DFT results

TaSnS2Se2, 2D sheet, +1.6% biaxial strain in its plane; DFT (LDA) (remark: doubtful); work function 5.51 eV
SnSiSSe3, sheet, -1.2% biaxial strain in its plane; DFT (LDA) (remark: doubtful); work function 5.71 eV